Calculated properties

Formula, Symmetry, System, Functional, Remark, Result, observed
Be₄ZrN₄, No. 15, -, DFT (r2SCAN), -, density 3.90 g/cc; E_compound − E_competing phases 136 meV atom⁻¹; E_coh per atom 5.68 eV/atom, -
Ta3AsS6, P6322, (0001) surface, r²SCAN+rVV10, -, γ_surf 0.3 J m-2, -
ScMo2In2C2, P63/mmc, (0001) surface, the study of adsorption in HSE06+D4 (starting from r²SCAN's structures), -, HSE06-D4 Ead of C 3.72 eV; HSE06-D4 Ead of O 0.06 eV; carbon adsorption energy minus oxygen adsorption energy using HSE06 with the D4 dispersion correction 3.66 eV, -
Mg3Pt5B, P-62m, -, DFT (r2SCAN), -, bulk modulus B 161 GPa, -
BiRuSe(001), No. 14, -, DFT (r2SCAN), -, γ_surf 1.0 J m-2, -
SrAg₂GeS₄(01-11), No. 154, -, r²SCAN+rVV10, -, γ_surf 0.6 J m-2, -
CsPtGa₄Ge₂, No. 123, -, DFT (r2SCAN), -, modulus of elasticity in shear 19 GPa; elastic modulus 49 GPa, -
BaCaLa6Cu4N8, Amm2, -, DFT (r2SCAN), -, atomic volume 18 Å³ per atom, -
Ag₂TiTeO₆, No. 146, -, DFT (r2SCAN), -, ΔHf -1.5 eV/atom, -
BaRu2Ga9, P6/mmm, -, DFT (r2SCAN), -, density 7.06 g/cc; E_compound − E_competing phases 65 meV atom⁻¹; E_coh per atom 3.74 eV/atom; Fermi-level density of states 0.34 per eV per atom, -
SrY₃Si₄, No. 59, -, r²SCAN+rVV10, -, ΔHf -0.8 eV/atom, -
Sc2W5B7, Cmcm, -, DFT (r2SCAN), -, density 12.00 g/cc; E_compound − E_competing phases 92 meV atom⁻¹; E_coh per atom 7.03 eV/atom; Fermi-level density of states 0.26 per eV per atom, -
MgCu3, P-4m2, -, DFT (r2SCAN), -, ΔHf -0.1 eV/atom, -
CsTaN₂(301), No. 122, -, DFT (r2SCAN), may be polar, γ_surf 1.6 J m-2, -
Bi₂NiMn₂O₈, No. 12, -, r²SCAN+U+rVV10, the magnetic order is undecided, largest atomic magnetic moment 2.64 μ_B; magnetic polarization J 0.00 T; E(lowest non-FM order) − E(FM) -9 meV per magnetic atom, -
K3TaNb2O9, P3m1, -, hybrid DFT (HSE06), -, magnetic moment per atom 0.0 μ_B/atom, -
ZrNbSi, Pnma, -, DFT (r2SCAN), -, magnetic moment per atom 0.0 μ_B/atom, -
Ba₂PtAu₂, No. 63, -, DFT (r2SCAN), -, magnetic moment per atom 0.0 μ_B/atom, -
KCu₃O₄, No. 123, -, DFT (r2SCAN), -, atomic volume 14 Å³ per atom, -
RbCuHfSeS₂, No. 63, -, hybrid DFT (HSE06), -, theoretical bandgap 1.3 eV, -
RbSb, No. 19, -, hybrid DFT (HSE06), -, theoretical bandgap 1.1 eV, band gap 0.88 eV
AgAlP₂S₆, No. 5, -, DFT (r2SCAN), -, bulk modulus B 26 GPa, -
Co₂Ni, No. 164, -, DFT (r2SCAN), -, magnetic moment per atom 1.4 μ_B/atom, -
TlGa₃N₄(110), No. 121, -, DFT (r2SCAN), -, γ_surf 1.7 J m-2, -